Calculated properties

r2SCAN + T-matrix and Boltzmann transport predicts that Sb on P's site in zinc-blende GaP [F-43m] (neutral, 1e20 defects/cm³) (remark: this method missed its lab check) has a κ_lat at 300 K with boundary scattering (L = 20 nm) of 6.49 W/(m·K), a κ_lat at 300 K with boundary scattering (L = 100 nm) of 13.8 W/(m·K) and a κ_lat at 300 K with boundary scattering (L = 1000 nm) of 25.1 W/(m·K).

HSE06 (partly with r2SCAN force constants) + T-matrix and Boltzmann transport predicts that substitutional Te in silicon (Si) (charge state +1, 1 unpaired electron, free-carrier scattering neglected, defect concentration 1 × 10²⁰ cm⁻³) (remark: the same calculation in r2SCAN missed its lab check on dopants that give free carriers; leaves out scattering by the defect's spin or reorientation; from a small supercell, whose images affect the defect strongly) has a κL (300 K, defect mass perturbation only) of 76.8 W/(m·K) and a lattice thermal conductivity κL at 300 K including only the force-constant perturbation of the defect of 98.3 W/(m·K).

PBEsol (partly with r2SCAN force constants) + T-matrix and Boltzmann transport predicts that V on C's site in C [Fd-3m] (charge -1, 2 unpaired electrons, no free-carrier scattering, 1e20 defects/cm³) (remark: the same calculation in r2SCAN missed its lab check on dopants that give free carriers; leaves out scattering by the defect's spin or reorientation; from a small supercell, whose images affect the defect strongly) has a κ_lat at 300 K with boundary scattering (L = 20 nm) of 62.4 W/(m·K), a κ_lat at 300 K with boundary scattering (L = 100 nm) of 162 W/(m·K) and a κ_lat at 300 K with boundary scattering (L = 1000 nm) of 299 W/(m·K).

PBEsol (partly with r2SCAN force constants) + T-matrix and Boltzmann transport predicts that In on Zr's site in monoclinic ZrO2 [P21/c] (charge -1, no free-carrier scattering, 1e20 defects/cm³, averaged over directions) (remark: the same calculation in r2SCAN missed its lab check on dopants that give free carriers; the defect's scattering is probably a little low; the host's anharmonic force constants fit less well than usual) has a κ_lat at 300 K with boundary scattering (L = 20 nm) of 4.89 W/(m·K), a κ_lat at 300 K with boundary scattering (L = 100 nm) of 7.12 W/(m·K) and a κ_lat at 300 K with boundary scattering (L = 1000 nm) of 9.28 W/(m·K).

PBEsol (partly with r2SCAN force constants) + T-matrix and Boltzmann transport gives Cd on Al's site in alpha-Al2O3 [R-3c] (charge -1, no free-carrier scattering, averaged over directions) (remark: the same calculation in r2SCAN missed its lab check on dopants that give free carriers; the defect's scattering is probably a little low; may not be converged in the phonon mesh) a κph (T = 300 K, n_def = 1 × 10¹⁷ cm⁻³) of 36.4 W/(m·K), a phononic thermal conductivity at 300 K with 1 × 10¹⁸ defects per cubic centimeter of 36.2 W/(m·K), a kL (300 K, defect conc. 1e19 cm⁻³) of 34.2 W/(m·K), a lattice thermal conductivity κL (300 K, 1e20 defects/cm³) of 26.1 W/(m·K) and a 300 K lattice thermal conductivity at a defect density of 1E21 cm-3 of 12.5 W/(m·K).

r2SCAN + T-matrix and Boltzmann transport predicts that Si-site Sc in 4H-silicon carbide [P6_3mc, No. 186] (4H, Si(k) site, q = -1, defect concentration 1×10²⁰ cm⁻³, free-carrier scattering neglected, directionally averaged) (remark: this method missed its lab check on dopants that give free carriers) has a κL (300 K, defect mass perturbation only) of 339 W/(m·K).

HSE06 (partly with r2SCAN force constants) + T-matrix and Boltzmann transport gives Si on P's site in zinc-blende AlP [F-43m] (charge -1, no free-carrier scattering, 1e20 defects/cm³) (remark: the same calculation in r2SCAN missed its lab check on dopants that give free carriers; the defect's scattering is probably a little low; the change in the bonds probably reaches beyond the atoms calculated) a κ_lat at 300 K with boundary scattering (L = 20 nm) of 13.1 W/(m·K), a κ_lat at 300 K with boundary scattering (L = 100 nm) of 31.4 W/(m·K) and a κ_lat at 300 K with boundary scattering (L = 1000 nm) of 62.8 W/(m·K).

PBEsol (partly with r2SCAN force constants) + T-matrix and Boltzmann transport gives Li in an interstitial position in monoclinic hafnia (direction-averaged, q = +1, n_def = 1e20 cm⁻³, carrier-phonon scattering not included) (remark: the same calculation in r2SCAN missed its lab check on dopants that give free carriers; the defect's scattering is probably a little low; the host's anharmonic force constants fit less well than usual) a lattice thermal conductivity at 300 K with defect scattering from force-constant changes only (defect mass neglected) of 12.2 W/(m·K).